First-principles data

PBE+U gives monoclinic Cr2CoAs2O10 (P21/c) a highest spin moment of any atom of 2.750 μ_B. PBEsol predicts that tetragonal manganese(II) niobate (MnNb2O6) (P42/mnm) (+0.8% axial strain in the [110] direction) has a highest spin moment of any atom of 3.853 μ_B, a strain-induced change in total energy of 0.627 meV per atom and a σ (uniaxial, tension positive) of 2.288 GPa.